{"formula": "HfSnO4", "sg": "P2/c", "case": "(010) surface, 11.5 Å film", "xc": "DFT-LDA", "electron affinity (EA) [eV]": 4.6}